Simulation summary

Crystal	Case	Functional	Remark	Net Bader charge per area of the N [e/nm²]
Al-terminated θ-CuAl2(110)/Al2-terminated θ-CuAl2(110) interface with 11.5 × 10¹⁴ N atoms/cm²	written bottom/top, parallel close-packed rows	DFT (r2SCAN)	an idealized interface	-28.3
the bcc Mo(110) / 12.5 N atoms per nm² / bcc Mo(110) junction	listed from the bottom up, close-packed rows parallel	DFT (r2SCAN)	an idealized interface	-17.8
8 N atoms per nm² between two CsCl-type RhAl(110) crystals	written bottom/top, parallel close-packed rows	DFT (r2SCAN)	an idealized interface	-15.9
C54 TiSi2(001)/TiSi2(001) interface with 11.9 N atoms/nm²	written from lowest layer to highest, close-packed rows running in the same direction, cell with a shortest and c longest	DFT (r2SCAN)	an idealized interface	-26.2
the bcc Mo(110) / 7.8 N atoms per nm² / fcc Cu(111) junction	listed from the bottom up, matched at 11:14 surface cells, strained by up to 1.7%, each crystal's close-packed rows turned from the last one's by 4°	DFT (r2SCAN)	an idealized interface	-11.3
the hcp Ru(0001) / 7 N atoms per nm² / hcp Ru(0001) junction	listed from the bottom up, close-packed rows parallel	DFT (r2SCAN)	an idealized interface	-7.8